Formula  Space group  Case  Method  Result  experiment
InAlSeTe  P3m1  -0.8% biaxial strain in the (0001) plane  rev-vdW-DF2  a 4.023 Å; cell length c 17.20 Å; mass per unit volume 4.798 g/cc; mean nearest-neighbour distance 2.656 Å; shortest Se nearest-neighbour distance 2.551 Å; maximum first-shell bond length around selenium 2.670 Å  -
titanium dioxide (TiO2)  P3121, no. 152  -  DFT-PBEsol  a 5.712 Å; cell length c 6.274 Å; mass per unit volume 2.244 g/cc; mean nearest-neighbour distance 1.808 Å  TiO2 (phase not stated): density 4.2 g/cm³ (300 K)
NiP5Pd4Sr4  Cmcm, no. 63  -  DFT-PBE  a 4.115 Å; b-axis length 31.31 Å; cell length c 8.757 Å  -
ordered Mg0.5Zn0.5O  P3m1, no. 156  +1.6% biaxial strain in the (0001) plane  DFT-PBE  a 3.351 Å; cell length c 15.37 Å; mass per unit volume 4.055 g/cc; mean nearest-neighbour distance 2.008 Å; shortest Zn nearest-neighbour distance 2.014 Å; maximum first-shell bond length around zinc 2.032 Å  -